Simulation summary

Compound; Symmetry; Method; Result
BaAuScS3; P21/m; r2SCAN meta-GGA; "hole mass (along b) 0.31 m_e; hole mass (normal to the bc plane) 1.7 m_e; hole mass (along c) 4.3 m_e"
NaInTe₂; I4/mcm; HSE06 hybrid DFT; calculated band gap 1.34 eV
MnCoP₂; Pmc2₁; r2SCAN meta-GGA; volume 11.7 Å³ per atom
Zr₆RuTe₂; P6̄2m; r2SCAN meta-GGA; "electrons per atom (filled shells, Te 5p) 4.2; band centre from the Fermi level (filled shells, Te 5p) -5.12 eV"
Mn6O5F7; P1; r2SCAN+U; "hole mass (at 21° from the normal to the bc plane) 1.7 m_e; hole mass (at 16° from [110]) 3.8 m_e"
TiP₂O₇; P2₁/c; r2SCAN meta-GGA; "field gradient Vzz (Ti) -0.89 ×10²¹ V/m²; field gradient's asymmetry (Ti) 0.92; quadrupole coupling size (Ti) 5.29 MHz; highest NQR line (Ti) 1.03 MHz"
Pd5Zn2Sb; Fmm2; r2SCAN meta-GGA; resistivity times mean free path along worst axis 24.4 ×10⁻¹⁶ Ω m²
K₃MnF₆; P2₁/c; r2SCAN+U; hole mass (at 2° from the normal to the ab plane) 3.5 m_e
AgInGeTe₄; I4̄; r2SCAN shifted to the HSE06 gap with spin–orbit coupling; "refractive index at long wavelengths 3.29; electronic permittivity 10.8; refractive index at 589 nm 3.82; birefringence at long wavelengths 0.023; birefringence at 589 nm 0.149; onset of direct absorption at 1 per μm 1.29 eV"
K₆NiSi₂O₈; P1̄; r2SCAN with spin–orbit coupling; "valence spin splitting 0.00 meV; valence spin splitting coefficient α 0.00 eV Å; conduction spin splitting 0.00 meV; conduction spin splitting coefficient α 0.00 eV Å"
Rb₂SmAcSe₄; P2/m; r2SCAN+rVV10; energy of formation -2.05 eV per atom
SrCeVO₄; I4mm; r2SCAN+U; "mean Bader basin volume (Sr) 15.9 Å³; mean Bader basin volume (Ce) 17.9 Å³; mean Bader basin volume (V) 7.5 Å³; mean Bader basin volume (O) 13.1 Å³"
Hf₆RhSn₂; P6̄2m; r2SCAN meta-GGA; "shear modulus 66.6 GPa; Young's modulus 171 GPa; Poisson ratio 0.28; density 12.4 g/cm³; hydrostatic bulk modulus 130 GPa; universal anisotropy index 0.35"
SrLaGaS4; P21/m; r2SCAN+rVV10; "electrons per atom (filled shells, La 5d) 1.7; electrons per atom (filled shells, La 4f) 0.2; band centre from the valence band top (filled shells, La 4f) -1.64 eV; electrons per atom (filled shells, Ga 4s) 0.9; band centre from the valence band top (filled shells, Ga 4s) -8.15 eV; electrons per atom (filled shells, Ga 4p) 1.8"
Co₃Ni₂Ir₄; C2/m; r2SCAN meta-GGA; "electrons per atom (filled shells, Co 3d) 7.6; band centre from the Fermi level (filled shells, Co 3d) -2.88 eV; electrons per atom (filled shells, Ni 3d) 8.7; band centre from the Fermi level (filled shells, Ni 3d) -2.28 eV; electrons per atom (filled shells, Ir 5d) 8.0; band centre from the Fermi level (filled shells, Ir 5d) -3.84 eV"
YNi₂Al; R3̄m; r2SCAN meta-GGA; "interband ε2 (0.5 eV) 41; interband ε2 (0.75 eV) 29; interband ε2 (1 eV) 19; interband ε2 (1.25 eV) 18; interband ε2 (1.5 eV) 17; interband ε2 (2 eV) 15"